- (010)-oriented Ag₂CdGeSe₃Te surface (space group #8), thickness t = 16.8 Å: HSE06 average distance from each atom to its closest neighbor 2.499 Å, slab thickness d between the centres of the outermost atoms 16.66 Å, smallest interatomic separation 2.299 Å
- (11-20)-oriented Sc₂PBi surface (space group #166), thickness t = 7.6 Å: r2SCAN average distance from each atom to its closest neighbor 2.665 Å, slab thickness d between the centres of the outermost atoms 6.619 Å, smallest interatomic separation 2.565 Å
- Nb8Pt (space group I4/mmm), (100) surface, 9.7 Å film: r2SCAN average distance from each atom to its closest neighbor 2.725 Å, slab thickness d between the centres of the outermost atoms 7.926 Å, smallest interatomic separation 2.562 Å
- Y2ScGa6 (space group P6/mmm), (10-10) surface, 12.7 Å film: PBEsol average distance from each atom to its closest neighbor 2.653 Å, slab thickness d between the centres of the outermost atoms 11.02 Å, smallest interatomic separation 2.438 Å
- La5P4S (space group I4/mmm), (001) surface, 14.9 Å film: r2SCAN average distance from each atom to its closest neighbor 2.968 Å, slab thickness d between the centres of the outermost atoms 11.97 Å, smallest interatomic separation 2.955 Å
- Ti2Au3 (space group P4/nmm), (100) surface, 10.1 Å film: PBEsol average distance from each atom to its closest neighbor 2.681 Å, slab thickness d between the centres of the outermost atoms 8.460 Å, smallest interatomic separation 2.641 Å
- (010)-oriented Sc₆PtSe₅ surface (space group #12), thickness t = 5.7 Å: r2SCAN average distance from each atom to its closest neighbor 2.619 Å, slab thickness d between the centres of the outermost atoms 4.020 Å, smallest interatomic separation 2.481 Å
- (101)-oriented YbPb surface (space group #123), thickness t = 5.5 Å: r2SCAN (remark: doubtful) average distance from each atom to its closest neighbor 3.297 Å, smallest interatomic separation 3.297 Å
- (010)-oriented TaNb₂Mo₃ surface (space group #38), thickness t = 9.6 Å: r2SCAN average distance from each atom to its closest neighbor 2.604 Å, slab thickness d between the centres of the outermost atoms 8.074 Å, smallest interatomic separation 2.405 Å
- Mg5Sc4 (space group I4/mmm), (101) surface, 8.4 Å film: r2SCAN average distance from each atom to its closest neighbor 3.090 Å, slab thickness d between the centres of the outermost atoms 6.864 Å, smallest interatomic separation 3.069 Å
- (110)-oriented RuRhAlSi surface (space group #216), thickness t = 6.2 Å: r2SCAN average distance from each atom to its closest neighbor 2.495 Å, slab thickness d between the centres of the outermost atoms 4.478 Å, smallest interatomic separation 2.466 Å
- (110)-oriented Mg₅ZnGa₄ surface (space group #123), thickness t = 9.3 Å: r2SCAN average distance from each atom to its closest neighbor 2.867 Å, slab thickness d between the centres of the outermost atoms 7.302 Å, smallest interatomic separation 2.794 Å
- (11-20)-oriented InGa₃P₃As surface (space group #160), thickness t = 9.9 Å: HSE06 average distance from each atom to its closest neighbor 2.392 Å, slab thickness d between the centres of the outermost atoms 9.121 Å, smallest interatomic separation 2.315 Å
- (001)-oriented α-cristobalite silicon dioxide surface (space group #92), thickness t = 8.8 Å: HSE06 average distance from each atom to its closest neighbor 1.578 Å, slab thickness d between the centres of the outermost atoms 8.025 Å, smallest interatomic separation 1.509 Å
- (100)-oriented WRh₃ surface (space group #139), thickness t = 7.6 Å: r2SCAN average distance from each atom to its closest neighbor 2.561 Å, slab thickness d between the centres of the outermost atoms 5.764 Å, smallest interatomic separation 2.526 Å
- Li2SeI6 (space group R-3), sheet, 2 layers: HSE06+D3 average distance from each atom to its closest neighbor 2.822 Å, vertical distance between the top and bottom atoms 10.07 Å, average interlayer spacing 6.784 Å
- (001)-oriented AgSn₂Bi surface (space group #63), thickness t = 4.3 Å: PBEsol average distance from each atom to its closest neighbor 2.982 Å, slab thickness d between the centres of the outermost atoms 3.053 Å, smallest interatomic separation 2.954 Å
- Ba2TaAs3, (100) film, about 13 Å thick (on the ordered crystal's own axes), with P for the outermost As: PBEsol average distance from each atom to its closest neighbor 2.732 Å, vertical distance between the top and bottom atoms 10.17 Å, distance from a substituent to the closest unsubstituted atom of the slab 2.474 Å
- (010)-oriented Ni₂GeSi surface (space group #26), thickness t = 5.6 Å: r2SCAN average distance from each atom to its closest neighbor 2.259 Å, slab thickness d between the centres of the outermost atoms 4.260 Å, smallest interatomic separation 2.210 Å
- (010)-oriented InAl₂B₂As₅ surface (space group #8), thickness t = 7.5 Å: HSE06 average distance from each atom to its closest neighbor 2.224 Å, slab thickness d between the centres of the outermost atoms 6.864 Å, smallest interatomic separation 2.035 Å
- SrCa2Zn2, (100) film, about 9 Å thick (on the ordered crystal's own axes), with Li for the outermost Ca: PBEsol average distance from each atom to its closest neighbor 2.805 Å, vertical distance between the top and bottom atoms 6.934 Å, distance from a substituent to the closest unsubstituted atom of the slab 2.721 Å
- Co3PtPd2, (100) film, about 11 Å thick (on the ordered crystal's own axes), with Ni for the outermost Pd: PBEsol average distance from each atom to its closest neighbor 2.430 Å, vertical distance between the top and bottom atoms 8.757 Å, distance from a substituent to the closest unsubstituted atom of the slab 2.320 Å
- (10-10)-oriented Zr₂Fe₃Si surface (space group #194), thickness t = 12.8 Å: r2SCAN average distance from each atom to its closest neighbor 2.595 Å, slab thickness d between the centres of the outermost atoms 11.56 Å, smallest interatomic separation 2.345 Å
- (010)-oriented BeHgZnTe₃ surface (space group #44), thickness t = 6.4 Å: HSE06 average distance from each atom to its closest neighbor 2.560 Å, slab thickness d between the centres of the outermost atoms 4.801 Å, smallest interatomic separation 2.388 Å
- (100)-oriented Cu₃SbTe₄ surface (space group #121), thickness t = 12.1 Å: r2SCAN average distance from each atom to its closest neighbor 2.556 Å, slab thickness d between the centres of the outermost atoms 11.75 Å, smallest interatomic separation 2.484 Å
- (100)-oriented In₂Te surface (space group #63), thickness t = 6.5 Å: r2SCAN average distance from each atom to its closest neighbor 2.976 Å, slab thickness d between the centres of the outermost atoms 4.489 Å, smallest interatomic separation 2.903 Å
- (010)-oriented scandium sesquiselenide surface (space group #11), thickness t = 7.6 Å: HSE06 average distance from each atom to its closest neighbor 2.540 Å, slab thickness d between the centres of the outermost atoms 6.703 Å, smallest interatomic separation 2.468 Å
- (001)-oriented LaNiGe₂ surface (space group #63), thickness t = 8.4 Å: r2SCAN average distance from each atom to its closest neighbor 2.564 Å, slab thickness d between the centres of the outermost atoms 6.524 Å, smallest interatomic separation 2.318 Å
- In5Cl3I2 (space group C2/m), (100) surface, 12.7 Å film: HSE06 average distance from each atom to its closest neighbor 2.933 Å, slab thickness d between the centres of the outermost atoms 11.34 Å, smallest interatomic separation 2.747 Å
- (001)-oriented ScPtAl surface (space group #62), thickness t = 11.3 Å: r2SCAN average distance from each atom to its closest neighbor 2.562 Å, slab thickness d between the centres of the outermost atoms 9.924 Å, smallest interatomic separation 2.485 Å
- Fe₅O₈, slab cut parallel to the (110) plane, approximately 10 Å thick, with S on the outermost O sites: PBEsol average distance from each atom to its closest neighbor 1.900 Å, vertical distance between the top and bottom atoms 9.733 Å, distance from a substituent to the closest unsubstituted atom of the slab 2.163 Å
- (10-10)-oriented CrRhAs surface (space group #189), thickness t = 11.1 Å: r2SCAN (remark: not the ground state) average distance from each atom to its closest neighbor 2.496 Å, slab thickness d between the centres of the outermost atoms 9.776 Å, smallest interatomic separation 2.428 Å